First-principles data

## SiH(CH3)3 adsorbed on Co(0001)
detailed balance with unit sticking on optB88-vdW//rev-vdW-DF2 results
remark: the same calculation in rev-vdW-DF2 missed its lab check on binding energies; some starts fell apart, so it may be short-lived
base-10 logarithm of the desorption rate constant in s⁻¹ at 200 °C: 10.0
base-10 logarithm of the desorption rate constant in s⁻¹ at 300 °C: 10.8
base-10 logarithm of the desorption rate constant in s⁻¹ at 400 °C: 11.3

## polar orthorhombic (Pca21) HfO2 with Sr on 3.12% of the cation sites and compensating vacancies on 1.56% of the O sites, (111) film at -1% biaxial strain, one quasi-random Hf31SrO63 cell
r2SCAN+rVV10 results
mean Z* of Sr: 2.66 e
mean Z* of Hf: 5.17 e
mean Z* of O: -2.59 e

## Cp adsorbed on Ru(10-15)
RPBE//rev-vdW-DF2 results
remark: the same calculation in rev-vdW-DF2 missed its lab check
formation energy relative to CH4(g) and H2(g): 5.15 eV

## the reaction Ni(CH2CHCH)(Cp)* → Ni(Cp)* + CH2CHCH* on Ni(111)
harmonic transition-state theory on r2SCAN+rVV10//rev-vdW-DF2 results
remark: the same calculation in rev-vdW-DF2 missed its lab check on barriers
decadic logarithm of the forward rate coefficient in s⁻¹ at 200 °C: 11.0
decadic logarithm of the forward rate coefficient in s⁻¹ at 300 °C: 11.3
decadic logarithm of the forward rate coefficient in s⁻¹ at 400 °C: 11.6
log10 of the reverse rate constant in s⁻¹ at 300 °C, per site at unit coverages: 12.3